Q: What does ωB97M-V//PBE0-D3(BJ) give for the gas-phase reaction SiCl2(thf) → SiCl2 + THF (thf: tetrahydrofuran) (remark: not checked against measurements)?
A: The bond dissociation energy at 298 K (as an enthalpy) is 79.2 kJ/mol, the Gibbs free energy of reaction at 298 K and 1 bar is 29 kJ/mol, the Gibbs free energy of reaction at 500 K and 1 bar is -5 kJ/mol and the Gibbs free energy of reaction at 700 K and 1 bar is -39 kJ/mol.

Task: estimate the r2SCAN-D4/SMD//B3LYP-D4 result for the aqueous oxidation of the Ge-Si bond of GeH(SiH3)F-SiH3 (a cluster model of SiGe) by peracetic acid (3 further explicit waters, etchant at 1 mol/L, multistep oxidation) (remark: this method missed its lab check; ωB97M-V's barriers for Ge and SiGe are far above those from measured etch rates).
Answer: Gibbs free energy barrier at 25 °C (largest rise from the reactants or any preceding minimum) 59.3 kJ/mol and decadic logarithm of the Eyring–Polanyi rate per bond in s⁻¹ at 25 °C with etchant at 1 mol dm⁻³ 2.4

Q: What does transition-state theory on optB88-vdW//r2SCAN+rVV10 give for the reaction N-H* + Ru(acac)3 → N-Ru(acac)2* + Hacac (Ru(acac)3 = tris(acetylacetonato)ruthenium) at a full inhibitor layer of acetic acid (bound by AcOH + NH2* → C2H3O2* + NH3; 4.3 per nm²), less one molecule per cell, on amorphous Si3N4 film surface with NH2 and NH site densities of 4.3 and 4.3 nm⁻², respectively (cell footprint 1.16 nm², gas pressure set to 10 Pa) (remark: not checked against measurements; from a constrained structure, not a true saddle; its edge-sharing tetrahedra may be unusually reactive; one patch of a glass that a learned potential made; the slab has a lower form; with estimated vibrations)?
A: The log10 of the net rate per site in s⁻¹ at 150 °C, for this reaction in the absence of competing ones is -20.0, the log10 of the net rate per site in s⁻¹ at 250 °C, for this reaction in the absence of competing ones is -15.4 and the log10 of the net rate per site in s⁻¹ at 350 °C, for this reaction in the absence of competing ones is -13.5.

Task: estimate the TASK on r2SCAN+rVV10 geometries result for 2H-WS2 (P63/mmc) with P on 1.56% of the S sites (5.7×10²⁰ cm⁻³) (bulk layered crystal, periodic array of neutral dopants, at the undoped r2SCAN+rVV10 lattice, no spin-orbit coupling) (remark: not checked against measurements).
Answer: number of mobile holes per impurity atom 1

Task: estimate the r2SCAN-D4//ωB97X-D3(BJ) result for the gas-phase dissociation InMe2(NH2) → InMe(NH2) + CH3 (remark: not checked against measurements).
Answer: bond cleavage energy at 0 K 2.44 eV

Q: What does HSE06 give for a vacancy of O in Cu2O (space group Pn-3m) (in its lowest form at each charge) (remark: not checked against measurements)?
A: The triply degenerate eigenvalue of the elastic dipole tensor (q = 0, > 0 for dilatation of the crystal) is -12.9 eV.

Task: estimate the HSE06 result for oxygen adatom on free-standing single-layer 1T-HfSe2 (remark: the same atoms are lower as another defect; such sites, shapes and spins missed their lab check).
Answer: out-of-plane height of O above the monolayer's outer atomic plane in the -2 charge state 1.30 Å and net Bader charge of O in the -2 charge state -1.06 e

Q: What does RPBE//r2SCAN+rVV10 give for the reaction iPrOH → OiPr* + H* (by O-H scission; iPrOH = isopropanol) on bare Ru(0001) (1.01 nm² cell) (remark: r2SCAN+rVV10 missed its lab check on barriers)?
A: The E_a from the adsorbed state is 0.88 eV and the ΔE‡ relative to the separated reactants is 0.91 eV.

Task: estimate the r²SCAN result for TiCuGe (space group Pnma, orthorhombic) (relaxed using the r2SCAN functional, b the shortest axis and c the longest).
Answer: ρ₀λ product along a (constant mean free path approximation) 13.6 ×10⁻¹⁶ Ω m², ρλ along the b axis at constant λ 25.6 ×10⁻¹⁶ Ω m², ρλ along the c axis at constant λ 24.4 ×10⁻¹⁶ Ω m² and product of bulk resistivity and electron mean free path ρ_0λ (constant λ, conductivity averaged over directions) 19.5 ×10⁻¹⁶ Ω m²

Task: estimate the r2SCAN + dilute-defect thermodynamics result for a silicon antisite on the tantalum site (Si_Ta) in TaSi2 (tantalum disilicide) (space group P6_222, hexagonal) (remark: not checked against measurements).
Answer: E_f^eff (300 °C, stoichiometric) 3.40 eV, E_f^eff (300 °C, 0.2 at.% excess Si) 0.40 eV and E_f^eff (300 °C, 0.2 at.% excess Ta) 6.79 eV

Task: estimate the r2SCAN+rVV10//rev-vdW-DF2 result for Hf(HN(CH3)2)N adsorbed on Hf/N-terminated HfN(100) (remark: the same calculation in rev-vdW-DF2 missed its lab check; the program warned about an electronic state).
Answer: formation energy w.r.t. Hf(s) + CH4(g) + NH3(g) + H2(g) 1.02 eV

Task: estimate the PBEsol ΔSCF on r2SCAN+rVV10 geometries result for a Cl atom (bonded to Si of the surface) of reacted ZrCl4 (split into Cl3Zr (on O) and Cl (on Si)) on amorphous SiO2 with 4.1 Si-CH3 per nm² (coverage 0.69 per nm²) (remark: not checked against measurements; one small patch, and a learned potential made the glass; other products may be lower).
Answer: Cl 2p3/2 binding energy minus that of Cl bonded to Zr in gaseous ZrCl4 -1.36 eV

Q: What does scalar-relativistic MP2 give for a free pair of neutral arsenic and osmium atoms (lowest state found, E(AB) − E(A) − E(B)) (remark: not checked against measurements)?
A: The interaction energy at a separation of 0.6 Å is 1551.9 eV, the interaction energy at a separation of 0.7 Å is 858.1 eV, the interaction energy at a separation of 0.8 Å is 505.6 eV and the interaction energy at a separation of 0.9 Å is 310.0 eV.

Q: What does HSE06 give for niobium incorporated on the carbon sublattice (Nb_C) in 3C-silicon carbide?
A: The minimum Nb–C interatomic distance in charge state +3 is 2.11 Å, the distance of the Nb atom from the lattice site, charge +3 is 1.34 Å, the minimum Nb–C interatomic distance in charge state +2 is 2.25 Å, the distance of the Nb atom from the lattice site, charge +2 is 1.13 Å, the minimum Nb–Si interatomic distance in charge state +1 is 2.28 Å and the distance of the Nb atom from the lattice site, charge +1 is 0.98 Å.

Task: estimate the r2SCAN+rVV10 result for the reaction Al-O + HF → Al-F + H-O of one molecule with one Al-O bond in Al2SiO5 with an amorphous structure (one typical site with d(Al–O) = 1.75 Å, CN(attacked Al) = 4 O, CN(leaving O) = 3 Al, ∠Al–O–Al = 93° and 146° to this bond, evaluated in the reactant complex) (remark: a learned potential made the glass).
Answer: separation between the Al under attack and the departing O 1.77 Å, distance between the attacked Al and the F of the molecule 2.58 Å, F(molecule)–H(transferred) distance 1.02 Å and O(leaving)–H(transferred) distance 3.41 Å

Task: estimate the HSE06 on r2SCAN geometries result for a Ga atom (bonded to 4 O; 3.30 Å from the defect) at an O vacancy holding two H (charge 0; as two H on metals; the missing O was bonded to 3 Ga; nearest metals Ga at 1.6 Å, Ga at 2.2 Å, Ga at 3.1 Å, Zn at 3.2 Å and Ga at 3.3 Å) in amorphous oxide of Ga and Zn in the atomic ratio 2:1 (remark: such values missed their lab check; a learned potential made the glass).
Answer: ⁷¹Ga C_Q -14.0 MHz

Task: estimate the DLPNO-CCSD(T)/CBS//B3LYP-D4 plus ωB97M-V/SMD solvation with no outer waters result for the aqueous ligand substitution [TaF(OH)5]⁻ + HF → [TaF2(OH)4]⁻ + H2O (remark: not checked against measurements, and ωB97M-V/SMD's mean absolute error on binding constants is 8.1 log units).
Answer: log K at 25 °C 10.1

Task: estimate the r2SCAN+rVV10 result for dicobalt hexacarbonyl tert-butylacetylene adsorbed on bare monoclinic ZrO2(-111) (molecularly adsorbed at 0.75 per nm²) (remark: at best metastable, as a reacted form is lower in r2SCAN+rVV10).
Answer: shortest interfacial O-Zr bond, adsorbate O to substrate Zr 2.22 Å, shortest interfacial C-O bond, adsorbate C to substrate O 1.32 Å, largest change in cobalt-carbon bond length on adsorption 0.140 Å, largest change in carbon-oxygen bond length on adsorption 0.131 Å and largest Co-Co bond length change upon adsorption 0.029 Å

Task: estimate the r2SCAN + a Boltzmann size-effect model result for ScNi2Si2 (space group I4/mmm, tetragonal) (single-crystalline, (111) top surface, in-plane current with I ⟂ [1-10], specularity parameter p = 0 at all surfaces) (remark: not checked against measurements; its bulk resistivity comes from a calculation that missed its lab check).
Answer: thin-film resistivity at 295 K and 5 nm thickness 17.4 μΩ-cm, thin-film resistivity at 295 K and 10 nm thickness 14.5 μΩ-cm and thin-film resistivity at 295 K and 20 nm thickness 13.0 μΩ-cm

Q: What does r2SCAN with semicore states give for an O atom (bonded to 2 In and 1 Ga at 1.85 to 2.16 Å) in amorphous oxide of In and Ga in the atomic ratio 1:1 (quenched structure 3, no defects) (remark: such values missed their lab check; a learned potential made the glass)?
A: The C_Q (e²qQ/h) of ¹⁷O is 3.93 MHz.

Task: estimate the RPBE//rev-vdW-DF2 result for dissociation of adsorbed Al(CH3)2BrCl into Al(CH3)2Br* and Cl* on Al-terminated Al3Ta(110) (remark: this method puts whole depositions too far uphill).
Answer: reaction energy relative to isolated adsorbed species, without coadsorbate interactions 0.00 eV

Task: estimate the rev-vdW-DF2 result for the transfer of CH3CH(CH2)CH3 from adsorbed Al(CH3CH(CH2)CH3)(Me-amd) onto the Al/Sc-terminated Al3Sc(111) surface to leave adsorbed Al(Me-amd) (Me-amd: N,N'-dimethylacetamidinate) (remark: this method missed its lab check).
Answer: forward barrier E_a,fwd, referenced to the adsorbed reactant 1.24 eV

Q: What does optB88-vdW//r2SCAN+rVV10 give for the reaction Ru(tmm)(CO)3 → Ru(tmm)(CO)2* + CO* (Ru(tmm)(CO)3 = tricarbonyl(trimethylenemethane)ruthenium) at a full inhibitor layer of acetic acid (bound by AcOH → C2H3O2* + ½ H2; 6.8 per nm²) on bare Co(0001) (1.47 nm² cell) (remark: not checked against measurements; a structure isn't fully relaxed; a surface atom is drawn up, over an unknown barrier; from a constrained structure, not a true saddle; the inhibitors move aside, over an unknown barrier)?
A: The ΔE‡ relative to the separated reactants is 2.63 eV, the E_a from the adsorbed state is 3.22 eV and the increase in TS energy caused by the inhibitor, relative to the uninhibited surface, each at its best site is 4.86 eV.

Q: What does rev-vdW-DF2 give for Ti(HCl)(NH2)CpCl adsorbed on N/Ti-terminated TiN(100) (remark: this method missed its lab check; close to its periodic image, so may depend on the cell's size; some starts fell apart, so it may be short-lived)?
A: The formation energy (reference states: Ti(s), CH4(g), HCl(g), NH3(g), H2(g)) is 1.42 eV.

Q: What does r²SCAN give for magnesium hopping between interstitial positions in GaN (gallium(III) nitride) (path: the lowest for long-range travel, charge +2) (remark: a rival form or path lies close; not checked against measurements)?
A: The lowest eigenvalue of the saddle-point elastic dipole tensor relative to the orientation-averaged ground state (positive for lattice expansion) is 1.3 eV, the second-largest eigenvalue of the migration dipole tensor P_sad − ⟨P_gs⟩, ground state averaged over its orientations, positive sign for dilation is 9.0 eV and the largest principal value of the saddle-point elastic dipole tensor relative to the orientationally averaged ground-state dipole tensor (positive for lattice expansion) is 9.0 eV.

Q: What does ωB97M-V//ωB97X-D3(BJ) give for the gas-phase oxidative-addition pathway from Pt(CH3)2(CO)2 + SiH4 to PtH(SiH3)(CH3)2(CO)2 (remark: this method missed its lab check on activation energies)?
A: The ΔH‡(298 K) relative to separated reactants on the singlet surface is 83.1 kJ/mol.

Task: estimate the rev-vdW-DF2//r2SCAN+rVV10 result for the reaction [C5H5N]H* + Hf(NMe2)4 → [C5H5N]Hf(NMe2)3* + HNMe2 (Hf(NMe2)4 = tetrakis(dimethylamido)hafnium) at a full inhibitor layer of pyridine (bound by pyridine + H* → C5H6N*; 1.4 per nm²), less one molecule per cell, on a-TiO2 with an OH site density of 4.1 sites/nm² (1.46 nm² periodic slab model) (remark: not checked against measurements; a product has no bond to the surface, and might desorb; one patch of a glass that a learned potential made).
Answer: ΔE_r for forming the adsorbed products from the non-interacting reactants -1.37 eV and energy of the separated products relative to the separated reactants -0.45 eV

Q: What does HSE06 (partly with r2SCAN force constants) + T-matrix and Boltzmann transport give for carbon incorporated on the oxygen sublattice (C_O) in monoclinic hafnia (space group P2_1/c, monoclinic) (3-fold O site, q = -2, 1e20 cm⁻³ defects, no phonon-carrier scattering, isotropic average) (remark: the same calculation in r2SCAN missed its lab check on dopants that give free carriers; the defect's scattering is probably a little low; the host's anharmonic force constants fit less well than usual)?
A: The κ_L reduction at 300 K is 16 % and the increase in thermal resistivity at 300 K is 15 m K/kW.

Task: estimate the r2SCAN+rVV10//rev-vdW-DF2 result for the reaction Ti(CH3C(CH2)CH3)CpCl2* → TiCpCl2* + CH3C(CH2)CH3* on Al-terminated γ-TiAl(110) (remark: this method puts whole depositions too far uphill; the energy of spin polarization is rev-vdW-DF2's; the slab's lower magnetic state isn't used).
Answer: reaction energy relative to isolated adsorbed species, without coadsorbate interactions -1.00 eV

Task: estimate the B2GP-PLYP-D3(BJ)//ωB97X-D3(BJ) result for the gas-phase ion-pair formation e⁻ + SnH2(PMe3) → SnH(PMe3)⁺ + H⁻ + e⁻ (remark: not checked against measurements).
Answer: thermochemical threshold E_th(0 K) 7.92 eV

Task: estimate the HISS result for an O vacancy near the interface of amorphous SiO2 on amorphous InGaZnO4 (0.3 Å into the amorphous SiO2 from interface 1, at a site bonded to 1 In + 1 Si + 1 Zn) (remark: one site in one model; a metastable level in HSE06; the same calculation in HSE06 missed its lab check).
Answer: ε(+1/0) − E_VBM, a-InGaZnO4 3.02 eV

Q: What does r²SCAN give for a peroxide O-O dimer (self-trapped holes, defect charge +2) in amorphous In-Zn-O (1:5 In:Zn) (on atoms within a few Å of an O site at the VBM, initial O–Zn bond lengths 1.89, 1.91 and 1.93 Å, E_F at the CBM, relative to the pristine film) (remark: a learned potential made the glass; not checked against measurements, and a related check on crystals missed; one site in one model; the holes would rather be in the valence band)?
A: The formation energy in charge state +2 is 2.78 eV.